Calculated properties

DFT-PBEsol gives the (11-20) surface of CdHgSTe (R3m) (8.7 Å film) an IP of 5.4 eV.
DFT (LDA) predicts that a two-dimensional crystal of monoclinic ordered W₀.₅Mo₀.₅O₃ (Pm, monoclinic) (1-layer) (remark: doubtful) has an IP of 9.0 eV.
DFT-PBE predicts that a two-dimensional crystal of GeTe has an IP of 4.3 eV.
DFT (LDA) gives a (100) slab of orthorhombic TaIrSi₂ (Pmn2₁, orthorhombic) (4.1 Å thick) an IP of 5.0 eV.
DFT-PBEsol gives the (11-20) surface of Ca2Cl3Br (P-6m2) (4.7 Å film) an IP of 6.8 eV.
DFT-PBEsol predicts that a (101̄0) slab of trigonal BaSr₂O₃ (P3̄m1, trigonal) (9.6 Å thick) has an IP of 2.7 eV.
DFT-PBE predicts that a (100) slab of orthorhombic TiSiO₄ (Cmmm, orthorhombic) (6.2 Å thick) has an IP of 7.8 eV.
DFT-PBEsol gives a (112̄0) slab of trigonal ordered Ga₀.₅Al₀.₅N (P3m1, trigonal) (9.4 Å thick) an IP of 5.8 eV.
PBE0@PBE predicts that a (110) slab of cubic Cs₃AlF₆ (13.0 Å thick) has an IP of 8.6 eV.
WC gives a (0001) slab of β-Si₃N₄ (P6₃/m, hexagonal) (7.3 Å thick) an IP of 5.8 eV.
DFT-r2SCAN gives a (001) slab of monoclinic ZnSnO₃ (C2/m, monoclinic) (17.6 Å thick) an IP of 8.0 eV.
PBE+D3(BJ) predicts that a two-dimensional crystal of monoclinic Bi₂Sb₄Se₃Te₆ (C2/m, monoclinic) (1-layer) has an IP of 5.1 eV.
DFT-PBE predicts that a (112̄0) slab of trigonal BeGeAs₂ (P3m1, trigonal) (7.6 Å thick) has an IP of 5.2 eV.
HSE06@PBE gives a (010) slab of beta-NaFeO2-type MgSiN₂ (9.7 Å thick) an IP of 6.4 eV.
DFT-PBEsol predicts that the (001) surface of β-PtI2 (P21/c) (6.8 Å film) has an IP of 5.5 eV.
DFT-PBEsol predicts that a (100) slab of orthorhombic CsCNS (Pnma, orthorhombic) (4.0 Å thick) has an IP of 5.9 eV.
AM05 gives the (100) surface of LiBeAs (P4/nmm) (11.3 Å film) an IP of 4.1 eV.
PBE+D3(BJ) predicts that a (112̄0) slab of hexagonal Sr₂AgAuBi₂ (P6̄m2, hexagonal) (4.9 Å thick) has an IP of 3.8 eV.
revPBE predicts that the (010) surface of HfSnO4 (P21/m) (6.9 Å film) has an IP of 6.6 eV.
PBE+D3(BJ) predicts that a two-dimensional crystal of monoclinic Bi₂Sb₄Te₉ (C2/m, monoclinic) (2 ML) has an IP of 4.7 eV.
DFT-PBE predicts that a (100) slab of tetragonal TaAs (I4₁md, tetragonal) (3.4 Å thick) has an IP of 4.9 eV.
DFT-PBE gives the (100) surface of InGaP2 (Pmn21) (4.0 Å film) an IP of 5.7 eV.
PBE+D3(BJ) predicts that a two-dimensional crystal of monoclinic W₂MoS₃Se₃ (Cm, monoclinic) (1-layer) (remark: doubtful) has an IP of 5.5 eV.
rSCAN gives the (11-20) surface of hexagonal-diamond Ge (P63/mmc) (10.0 Å film, hydrogen-capped) an IP of 4.7 eV.
r²SCAN+D3(BJ) gives a (100) slab of tetragonal ZrOS (9.0 Å thick) an IP of 6.1 eV.
WC predicts that a sheet of Sn2Ge2S5Se3 (remark: doubtful) has an IP of 5.9 eV.
DFT-PBEsol gives a (101̄0) surface slab of InN (roughly 12 Å in thickness, outermost In sites occupied by Al) an IP of 5.2 eV.
DFT (LDA) gives a two-dimensional crystal of orthorhombic BN (Fmm2, orthorhombic) (3 ML) an IP of 6.0 eV.
RPBE gives a (112̄0) slab of trigonal ScInGaN₃ (P3m1, trigonal) (6.3 Å thick) an IP of 4.2 eV.
DFT (LDA) predicts that a sheet of SiC (P-6m2) (3 layers) has an IP of 5.4 eV. Experiment gives SiC (phase not stated) an ionisation energy of 6.5 eV (approximate value).
DFT-PBE predicts that a (110) slab of zinc-blende Si₀.₅Ge₀.₅ (21.5 Å layer with hydrogen surface passivation) has an IP of 4.4 eV.
revPBE gives the (100) surface of TiWO5 (Pmn21) (3.8 Å film) an IP of 6.6 eV.